Calculations on monoclinic TiVBr2Cl2 (space group P2/c) (transition: Néel) with r2SCAN+U+rVV10 fit to orders yield a θ_CW (fit to energies of magnetic configurations) of -557 K, a magnon bandwidth from energy mapping of 148 meV and a magnon velocity v_m by energy-mapping analysis of 36.8 km s⁻¹.